| formula | system | theory | remark | energy of adsorption before reaction, with negative values for bound states [eV] | reaction energy from separated reactants to separated products [eV] | best-site reaction energy including product desorption, from separated reactants to separated products (best of the sites found) [eV] | ΔE_rxn from the separated reactants to the adsorbed products, prior to desorption [eV] |
|---|---|---|---|---|---|---|---|
| SiO2(101) surface (α-cristobalite) bearing 4.9 OH/nm² as single silanols | reaction O-H* + Cr(acac)3 → O-Cr(acac)2* + Hacac (first ligand exchange), 1.63 nm² supercell | HSE06-D3(BJ)//r²SCAN+rVV10 | not checked against measurements; a structure isn't fully relaxed | -1.49 | -0.10 | -0.69 | -1.41 |